{"compound": "CeHf3O8", "space_group": "P1", "system": "vacancy on the Hf sublattice (V_Hf), Wyck. 1a, frac. coords. 0.48 0.51 0.95, most defect-favoring growth limit", "method": "r²SCAN with HSE06 band edges", "formation energy E_f of the defect with charge +3 for a Fermi level at the top of the valence band [eV]": 3.85, "formation energy E_f of the defect with charge +1 for a Fermi level at the top of the valence band [eV]": 4.71, "formation energy E_f of the defect with charge 0 for a Fermi level at the top of the valence band [eV]": 6.08, "formation energy E_f of the defect with charge -1 for a Fermi level at the top of the valence band [eV]": 7.62, "formation energy E_f of the defect with charge -2 for a Fermi level at the top of the valence band [eV]": 9.23, "formation energy E_f of the defect with charge -3 for a Fermi level at the top of the valence band [eV]": 10.98}
{"compound": "Sr3Au4Si4", "space_group": "Immm", "system": "(114) surface, ending in Si over Si and SrAu", "method": "r2SCAN meta-GGA", "isotropic part of the surface stress tensor (positive for tension) [N/m]": 0.2}
{"compound": "V6CoGa(100) surface", "space_group": "Pm-3", "system": "half a plane of V termination above V2Ga", "method": "r2SCAN meta-GGA", "workfunction [eV]": 4.20}
{"compound": "Cu2InAlTe4", "space_group": "I-42m", "system": "F incorporated on the Te sublattice (F_Te)", "method": "r²SCAN+rVV10 with HSE06 band edges", "trap level E_t − E_v (1+/1−) [eV]": 0.50, "trap depth E_c − E_t (1+/1−) [eV]": 0.69}